{"compound": "Ti4ZnAl11", "space_group": "P4mm", "system": "vanadium-for-titanium substitution (site 1 of 4), 25% V doping", "method": "HSE", "N(E) within ~0.4 eV of E_F [states/eV per atom]": 0.261}
{"compound": "WReTe4", "space_group": "P-1", "method": "LDA", "N(E) within ~0.4 eV of E_F [states/eV per atom]": 0.356}